Crystal & Space group & System & Functional & Remark & Result \\
\hline
cubic ZnS & - & antimony-for-zinc substitution (Sb$_\text{Zn}$) & DD-RSH-CAM & a charge may not be stable & ε(−1/−2) − E$_v$ 4.09 eV; E$_c$ − ε(−1/−2) 0.00 eV \\
α-cristobalite SiO2(101) with 4.9 single silanols per nm² & - & band of the torsion of OH bonded to Si (one mode per cell) at the reacting site before the step O-HfCl3* + H2Se → O-HfCl2(SeH)* + HCl (earlier: HfCl4 binds at O-H and loses Cl as HCl), 1.6 nm² cell & PBEsol & not checked against measurements & IR intensity per cell with the field normal to the surface 4.6 km/mol \\
alpha-Al2O3 & R-3c & Tc on Al's site, charge +3, spin 1/2, about C1 symmetry, nucleus: O with 3 Al at 1.92 to 2.10 Å and 1 Tc at 1.97 Å, 1.97 Å from the atom with the most spin & PBEsol on HSE06 geometries & - & ¹⁷O isotropic hyperfine coupling constant -3.09 MHz; anisotropic ¹⁷O hyperfine coupling constant b (A∥ = a + 2b) -8.74 MHz; ¹⁷O nuclear quadrupole coupling e²Qq/h 3.12 MHz; net unpaired spin inside the atomic Voronoi polyhedron 0.056 electrons \\
cubic Y2O3 & Ia-3 & Ca on Y's site next to Ge on Y's site, in its lowest form at each charge & DD-r2SCAN & not checked against measurements & relaxation volume in charge state 0 -8.0 Å^3; (dE_f/dε_∥)_min over orientations, (001) biaxial strain, tension positive, q = 0 27 meV/%; largest (most positive or least negative) strain derivative of the formation energy among defect orientations, (001) biaxial tension, q = 0 111 meV/%; strain derivative of the defect formation energy for uniaxial stress along [110] (tensile strain positive), charge state 0, minimum over defect orientations -11 meV/%; strain derivative of the defect formation energy for uniaxial stress along [110] (tensile strain positive), charge state 0, maximum over defect orientations 46 meV/% \\
added oxygen atom in amorphous Ta$_{36}$Si$_{14}$N$_{50}$ & - & mean over cells, most stable site half filled in equilibrium with ideal triplet O2 gas & RPBE on rescaled r2SCAN geometries & not checked against measurements; a most stable site has a host atom moved to another place, and a lower one may have been missed; a cell of the glass isn't fully settled; a learned potential made the glass & log10 gas pressure (bar, 25 °C) -113.4; log10 gas pressure (bar, 100 °C) -88.7; log10 gas pressure (bar, 400 °C) -45.0 \\
distorted, bare (100) slab of cubic TaN & - & surface Ta atom (bonded to 5 N, and to F of the adsorbate; 0.5 Å below the adsorbate-free surface's top heavy atom) beside adsorbed atomic F, coverage 0.65 per nm² & r2SCAN ΔSCF on r2SCAN+rVV10 geometries & its lab check passed, but had no case like this; the thin slab distorts; the surface is metastable, as it has a lower form; the slab is probably too thin, so it may be 0.4 eV off; its calibration, in a metal, may not carry over & Ta 4f7/2 binding energy (referenced to the Fermi level, calibrated to one measured line) 24.34 eV \\
wurtzite AlN & P63mc & Cr on Al's site, charge 0, spin 3/2, about Cs symmetry, nucleus: Al with 4 N at 1.88 to 1.90 Å, 3.03 Å from the atom with the most spin, mean of 2 alike & DD-PBE0 on HSE06 geometries & the isotropic part lacks core polarization & isotropic component of the aluminum-27 hyperfine interaction 3.84 MHz; ²⁷Al anisotropic hyperfine constant b (A∥ = a + 2b) 0.79 MHz \\
wurtzite GaN & P63mc & Li on Ga's site next to interstitial Li, charge -1, atom: N with 3 Ga at 1.90 to 1.92 Å and 2 Li at 1.90 to 2.23 Å, 1.9 Å from the defect & PBEsol ΔSCF on r2SCAN geometries & such values missed their lab check & N 1s core-level shift (CLS) referenced to the ideal bulk crystal -1.04 eV \\
a regular Si atom (as a self-trapping site) near the interface of HfO2/SiO2 on Si(110) & - & 0.9 Å into the amorphous SiO2 from interface 2, the first interface of SiO2 with HfO2, at a site bonded to 4 O, Fermi level at the VBM of Si & r2SCAN & one site in one model; not checked against measurements & E$_f$(q = 0) relative to the neutral as-built site 0.00 eV \\
interstitial-type O defect near the boundary of non-crystalline HfO$_2$ on non-crystalline InGaZn$_4$O$_7$ & - & 0.1 Å into the amorphous HfO2 from interface 2, bonded to 1 O at charge +2, bonded to 2 Hf + 1 In at charge -2 & HSE06 & one site in one model; a metastable level; the glass itself may hold the carrier; the defect moves or rebonds away from this site; not converged with the cell's size; its depth differs with its charge; this method missed its lab check; includes rebonding & vertical charge transition level above the VBM of amorphous InGaZn$_4$O$_7$ (charge -1 → -2) 2.76 eV; energy gained by relaxing the defect in charge state -2 from the geometry of charge state -1 1.86 eV; configuration coordinate displacement ΔQ for the -1/-2 transition 22.2 amu^½ Å \\
amorphous gallium-zinc oxide (1:1 Ga:Zn) & - & Zn atom (neighbours O at 1.90, 2.03, 2.04 and 2.05 Å; nearest metal Zn at 2.79 Å; 3.89 Å from the defect) at interstitial H (charge +1; as a hydroxyl; nearest metals Ga at 2.4 Å, Zn at 2.6 Å, Ga at 3.2 Å, Zn at 3.4 Å and Zn at 3.6 Å) & r2SCAN ΔSCF & not checked against measurements; a learned potential made the glass; includes a lasting rearrangement of the glass; without the cell's charged background, about 0.2 eV higher per unit of positive charge & Zn 2p core-level shift (CLS) from the mean Zn binding energy in the pristine film 0.02 eV \\
cubic Sc$_2$O$_3$ & - & platinum-for-scandium substitution (Pt$_\text{Sc}$), on the 24d site with 6 O neighbours at a mean 2.12 Å & HSE06 & spin-orbit coupling matters here, and is left out; less sure for a partly filled d or f shell; a charge may not be stable; the host's gap may be too narrow & ε(+1/0) − E$_v$ 2.72 eV; E$_c$ − ε(+1/0) 3.00 eV; ε(0/−1) − E$_v$ 2.86 eV; E$_c$ − ε(0/−1) 2.85 eV \\
the gas-phase oxidative addition PtCl2(CO)2 + HBr → PtHBrCl2(CO)2 & - & - & transition-state theory with Eckart tunneling on CCSD(T)//ωB97X-D3(BJ) & the same calculation in ωB97M-V missed its lab check on rates; may be far slower at low pressure; its basis overbinds saddles with such heavy atoms, so the barrier is probably too low & log₁₀ of the second-order rate constant (cm³ molecule⁻¹ s⁻¹) in the infinite-pressure limit at 100 °C -36.3; log₁₀ of the second-order rate constant (cm³ molecule⁻¹ s⁻¹) in the infinite-pressure limit at 200 °C -31.5; log₁₀ of the second-order rate constant (cm³ molecule⁻¹ s⁻¹) in the infinite-pressure limit at 300 °C -28.3; log₁₀ of the second-order rate constant (cm³ molecule⁻¹ s⁻¹) in the infinite-pressure limit at 400 °C -26.0 \\
single Nb atom adsorbed at the B step edge (triangular microfacet) of Ru(0001) & - & - & PBEsol & the same calculation in r2SCAN+rVV10 missed its lab check on barriers & activation energy for adatom hopping on the upper terrace 0.505 eV; E$_a$ for hopping along the step foot 0.542 eV; energy barrier for an adatom at the upper step edge to hop down to the lower terrace 1.012 eV; Ehrlich–Schwoebel barrier for hopping (step-descent saddle energy minus terrace saddle energy) 0.710 eV; energy barrier for an adatom at the upper step edge to descend by exchange with a step-edge atom 0.569 eV; E$_{ES}$ (exchange), descent saddle relative to terrace saddle 0.267 eV \\
cubic Mo$_3$Si & Pm$\bar{3}$n & vacancy-assisted zirconium migration, on Mo's site, paired with a vacancy of Mo & r2SCAN & this method missed its lab check & activation energy for diffusion with a frozen-in vacancy concentration 3.09 eV \\
TaC & Fm-3m & Re migration by the interstitial mechanism & r2SCAN & - & q$_{Bader}$(Re) at the transition state 0.36 e; magnetic moment of Re at the transition state 0 μB; V$_{rel}$ (saddle point) 25.8 Å^3; shortest Re-C interatomic distance at the saddle point 1.94 Å; shortest Re-Ta interatomic distance at the saddle point 2.18 Å \\
amorphous In-Zn oxide (In:Zn = 1:1) & - & O atom (bonded to 3 In; 1.62 Å from the defect) at interstitial H (charge -1; as a hydroxyl; nearest metals In at 2.5 Å, In at 2.7 Å, In at 2.8 Å, In at 2.8 Å and In at 3.1 Å) & r2SCAN & not checked against measurements; a learned potential made the glass; it may ionize in a larger cell; metals trap two of the electrons, and in HSE06 such forms are almost never as stable as charge +1; without the cell's charged background, about 0.2 eV higher per unit of positive charge; with the core hole its sign may differ & initial-state chemical shift of the O 1s binding energy from its mean in the defect-free film -0.16 eV; O 1s BE shift (initial state only, same atom, defective minus pristine) 0.08 eV \\
cubic HfN & Fm$\bar{3}$m & Br trapped at a vacancy of N, Br next to 6 Hf and 12 N, including the vacancy's formation, Br taken from HBr with release of H2, removed N referred to the pure element & RPBE on rescaled r2SCAN geometries & not checked against measurements & solution energy without ZPE correction 7.66 eV; solution energy E$_{sol}$ with r²SCAN ZPE 7.68 eV \\
Ge–O bond cleavage in Ge(OH)-OGeOH (a cluster model of GeO) by H$_2$O$_2$ in aqueous solution with the reagent's O–O bond left intact & - & 3 further explicit waters, etchant at 1 mol/L, associative path & LC-ωPBE-D3(BJ)/SMD//B3LYP-D4 & this method missed its lab check; the change with temperature is unreliable & log10 k (Eyring, per bond, k in s⁻¹, 80 °C, 1 M etchant) 6.7 \\
amorphous HfO$_2$ with fluorine, reconstructed & - & recoil ejection of F from the surface, kick along the outward normal to the F atom, which has 2 F-Hf bonds to the surface and lies 1.66 Å below the highest atom, 1.19 nm² cell at 0 K, one trajectory after a recoil of 10.02 eV & r2SCAN molecular dynamics & a learned potential made the glass & outward normal displacement of F at t = 5.45 fs 0.54 Å; outward normal displacement of F at t = 11.47 fs 1.07 Å; outward normal displacement of F at t = 17.28 fs 1.51 Å; outward normal displacement of F at t = 25.46 fs 2.04 Å; outward normal displacement of F at t = 34.97 fs 2.57 Å; outward normal displacement of F at t = 43.86 fs 3.02 Å \\
vapor-phase conversion of ReF$_6$ and SiH$_2$I$_2$ into ReF$_5$I and SiH$_2$FI by exchange of ligands & - & - & ωB97X-D3(BJ) & - & entropy change of the reaction at 298 K and 1 bar 10.3 J/(mol K); ΔZPE_rxn 3.1 kJ/mol \\
reaction Cu(hfac)(vtms)* → Cu(CF3C(O)CC(CF3)O)(vtms)* + H* on Al-terminated θ-CuAl2(001) precovered with 13.7 H per nm² & - & 1.83 nm² cell, hfac: hexafluoroacetylacetonate, vtms: vinyltrimethylsilane, SiC5H12 & harmonic transition-state theory on RPBE//rev-vdW-DF2 & the surface itself rearranges; the layer rearranges into a higher form than its reference, and a lower one may exist; it may split as it lands; the barrier may be far too high, as the path may not begin at the reactant's lowest pose; may include a further rebuilding of the surface; may be too fast, as any rise to the separated fragments isn't counted & decadic logarithm of the forward rate coefficient in s⁻¹ at 200 °C -21.7; decadic logarithm of the forward rate coefficient in s⁻¹ at 300 °C -15.6; decadic logarithm of the forward rate coefficient in s⁻¹ at 400 °C -11.3 \\
amorphous In-Ga-Zn oxide (In:Ga:Zn = 1:3:2) & - & Ga atom (bonded to 4 O; 2.43 Å from the defect) at interstitial H (charge -1; as H on metal; nearest metals In at 1.8 Å, In at 2.3 Å, Ga at 2.4 Å, Ga at 2.7 Å and Ga at 3.1 Å) & LAK on r2SCAN geometries & such values missed their lab check; a learned potential made the glass; usually not the lowest form at this charge; includes a lasting rearrangement of the glass & ⁷¹Ga quadrupolar coupling constant C_Q 11.6 MHz \\
gas-phase Ir(C$_2$H$_4$)(acac) + CH$_4$ oxidative addition yielding IrH(C$_2$H$_4$)(acac)(CH$_3$) & - & acac: acetylacetonate & ωB97X-D3(BJ) & - & q(Ir) (Hirshfeld, reactant 1) 0.18 e; R_C–H (reacting bond in reactant 2) 1.10 Å; MBO(C–H) for the reacting bond in the second reactant 1.00; C Hirshfeld charge (reactant 2) -0.17 e \\
perovskite SrZrO3 with 1 Ca for Zr and 1 O vacancy in 8 formula units & - & lowest arrangement found, stress-free, space group P1, pseudocubic axes a ≤ b ≤ c, single domain at 0 K and fixed strain & r2SCAN+rVV10 with PBEsol's Born charges and ε∞ & not checked against measurements; the cell is polar, so this may be a frozen ferroelectric's response & ΔD/(ε$_0$ ΔE) along a between E = ±1 MV/cm 37.3; dielectric polarisation induced along a by a 1 MV cm⁻¹ field in the lower-permittivity sense 3.16 μC/cm2; energy storage density (ESD) at 1 MV/cm in the stiffer of the ±a directions 1.56 J/cm³; change in a-axis polarization from 0 to 1 MV/cm for the field polarity with the larger response 3.28 μC/cm2; energy stored per unit volume at 1 MV/cm along a, in the more easily polarised sense 1.63 J/cm³ \\
one Sc atom on free-standing monolayer 1H-WSe2 with two neighbouring Se vacancies in the upper face & - & - & HSE06+rVV10 on r2SCAN+rVV10 geometries & the same calculation in r2SCAN+rVV10 missed its lab check & binding strength at the deepest site, measured from the isolated atom (positive if bound) 4.82 eV; transition-state energy relative to the isolated atom, for passage through the sheet -1.33 eV; most favourable site energy, adatom on the perfect sheet taken as zero -3.63 eV; relative energy of the pass-through transition state (zero: adatom on pristine sheet) -0.15 eV \\
diamond-cubic Ge & Fd$\bar{3}$m & vacancy–bismuth defect pair (V$_\text{Ge}$–Bi$_\text{Ge}$), at the measured lattice, charge -2, spin 1/2, about Cs symmetry, nucleus: Ge with 3 Ge at 2.44 to 2.45 Å and 1 Bi at 2.73 Å, 4.62 Å from the atom with the most spin, mean of 2 alike & HSE06 & probably depends on the cell's size; sensitive to the k-mesh; the isotropic part lacks core polarization & principal HFCC A(⁷³Ge), smallest in magnitude -1.29 MHz; intermediate-magnitude principal value of the ⁷³Ge hyperfine tensor -1.36 MHz; principal ⁷³Ge HFCC of greatest magnitude -5.40 MHz \\
short-circuited Pt(111)/wurtzite AlN(0001)/Pt(111) capacitor & - & 8 cation planes thick, fcc Pt strained to fit the film, abrupt single-domain model, with 1/3 N removed and 1/3 O added for each outermost cation at its top interface, polarized away from the top interface, at the interface that the polarization points away from & r2SCAN+rVV10 & not checked against measurements; an electrode reconstructed & d$_{int}$ (last cation plane of the film to first plane of the electrode) 2.80 Å; buckling of the interfacial electrode plane 0.36 Å; areal Bader charge density of the nearer half of the electrode 0.41 e/nm²; ⟨q$_{Bader}$⟩ of the film's outermost N atoms -1.99 e; ⟨q$_{Bader}$⟩ of the film's outermost O atoms -1.68 e; maximum height of the film's N atoms above its outermost cation plane 0.53 Å \\
Lu7Pd2Te2 & Imm2 & r2SCAN structure, axes a < c < b & HSE06 & - & ⟨v$_F$⟩ 3.28 ×10⁵ m/s \\
complex of one oxygen vacancy and 2 hydrogen atoms near the interface between HfO$_2$/SiO$_2$ and Si$_{0.75}$Ge$_{0.25}$(001) strained to the Si lattice & - & 1.3 Å into the amorphous SiO2 from interface 1, the upper (001) face of Si0.75Ge0.25 against SiO2 & HSE06 & one site in one model; not checked against measurements & passivation reaction energy relative to H$_2$ molecules, with the Fermi level at Si$_{0.75}$Ge$_{0.25}$ midgap (negative if exothermic) -1.41 eV \\
amorphous Ga-Zn oxide (Ga:Zn = 2:1) & - & Zn atom (bonded to 4 O; 3.52 Å from the defect) at an O vacancy (charge +2; the missing O was bonded to 2 Ga and 2 Zn; nearest metals Ga at 2.1 Å, Zn at 2.2 Å, Ga at 2.4 Å, Ga at 3.5 Å and Zn at 3.5 Å) & LAK on r2SCAN geometries & such values missed their lab check; a learned potential made the glass; includes a lasting rearrangement of the glass & ⁶⁷Zn C_Q 25.5 MHz \\
aqueous-phase reaction [SiH$_2$(OH)(BH$_3$)]⁻ + HOCl → [SiH$_2$(OH)(OBH$_3$)]⁻ + HCl & - & undissociated molecules at 1 mol/L in pure water, no explicit solvent & ωB97M-V/SMD//B3LYP-D4 & checked against only a few measurements; continuum solvation is poor at so high a charge & free energy of reaction ΔG$_r$ (T = 25 °C) -392.5 kJ/mol; electronic energy difference ΔE$_{el}$ (products minus reactants) -402.9 kJ/mol \\